| compound | symmetry | system | theory | remark | result | experiment |
|---|---|---|---|---|---|---|
| TiN | Fm-3m | (553) surface, unreconstructed, vicinal to N-ended (111), lowest-energy edge termination in PBEsol at midway chemical potentials, whose least coordinated atom is N with 3 neighbours, with 0.67 fewer N atoms per period than the crystal and its terraces would have | LDA on rescaled PBEsol geometries | not checked against measurements | work function Φ 5.61 eV | TiN (Fm-3m): work function 4.7 eV |
| α-cristobalite SiO2(101) slab bearing 4.9 single silanols (≡Si-OH) per square nanometer of surface | - | band of the rock of CH3 bonded to C (mixed with the skeletal bend at C bonded to three C and N; the 4th highest in wavenumber of 4 such; one mode per cell) at the reacting site after the step O-H* + Mo(NtBu)2(NMe2)2 → O-Mo(NtBu)2(NMe2)* + HNMe2, in-plane cell area of 1.6 nm² | r2SCAN+rVV10 | not checked against measurements; the product may have lower forms; less sure, as it couples to atoms that were held | IR intensity per cell with the field normal to the surface 0.9 km/mol | - |
| bare Cu(111) | - | reaction [CH3S]* + Hf(NMe2)4 → NMe2* + [CH3S]Hf(NMe2)3 (Hf(NMe2)4 = tetrakis(dimethylamido)hafnium) at a full inhibitor layer of methanethiol (bound by MeSH → CH3S* + ½ H2; 6.1 per nm²), less one molecule per cell,, 1.48 nm² cell, gas at 10 Pa | transition-state theory on r2SCAN+rVV10 | not checked against measurements; with estimated vibrations | log₁₀ of the net reaction rate per surface site (s⁻¹) at 150 °C, side reactions ignored -9.6; log₁₀ of the net reaction rate per surface site (s⁻¹) at 250 °C, side reactions ignored -7.3; log₁₀ of the net reaction rate per surface site (s⁻¹) at 350 °C, side reactions ignored -5.8 | - |
| Ni(CH3C(O)CHC(CH2)O)(acac) adsorbed on Ni(111) | - | acac: acetylacetonate | optB88-vdW//rev-vdW-DF2 | the same calculation in rev-vdW-DF2 missed its lab check | formation energy referenced to solid Ni and gas-phase CH4, H2O and H2 8.82 eV | - |
| Ru(0001) (clean surface) | - | ordered monolayer of the phosphonic acid C6H7O3P (R-PO(OH)2 → RPO3H* + ½ H2, R = phenyl) | r2SCAN+rVV10 on rev-vdW-DF2 geometries | this kind of calculation missed its lab check | optimal packing density among 3.17, 3.97 and 4.54 (lowest energy per molecule) 4.54 molecules/nm² | - |
| gamma-TiAl | - | - | RPBE | not checked against measurements | spin-summed Fermi surface area 33.6 Å⁻²; average Fermi velocity 4.18 ×10⁵ m/s; DOS at EF 0.899 states/(eV atom) | - |
| SiMe3(NHSiMe3) adsorbed on bare Rh(111) | - | coverage 1.01 per nm², reacted: split into Si2C4H13N (on Rh) and 2 × CH3 (on Rh), 2 Si-C bonds opened | rev-vdW-DF2 | the same calculation in r2SCAN+rVV10 missed its lab check; other products may be lower | energy of reactive adsorption from the gas phase, negative for exothermic adsorption -1.53 eV | - |
| aqueous-phase [SnCl2(H2O)4]2+ | - | singlet with an octahedral ligand arrangement | B3LYP-D4/C-PCM with no outer waters | - | O–H bond length for the most positively charged H 0.978 angstrom; vibrational zero-point energy 275.4 kJ mol⁻¹; Sn coordination number 6 | - |